DFT results

Q: What does RPA@r2SCAN give for SnB2O3Br2 (P31m)?
A: The formation energy is -1.47 eV/atom.

Q: What does PET-OMAD-S (machine-learned potential) give for Tl2HgSiSe4 (I-42m)?
A: The formation energy is -0.26 eV/atom.

Q: What does rev-vdW-DF2 give for Sc6In2O (Fm-3m)?
A: The formation energy is -1.01 eV/atom.

Q: What does SCAN give for AgPtCuAl (Pmmm) (remark: doubtful: it includes the strain energy of another functional's geometry)?
A: The formation energy is -0.46 eV/atom.

Task: estimate the optB86b-vdW result for InAlGa2P2Bi2 (Amm2) (remark: doubtful: it includes the strain energy of another functional's geometry).
Answer: formation energy -0.06 eV/atom

Q: What does LAK give for Ta2AlCo5 (C222) (remark: doubtful: it includes the strain energy of another functional's geometry)?
A: The formation energy is 0.01 eV/atom.

Task: estimate the r²SCAN result for stannite Ag2CdGeSe4 (I-42m).
Answer: formation energy -0.37 eV/atom

Task: estimate the r²SCAN result for LuTeH (P-6m2).
Answer: formation energy -1.20 eV/atom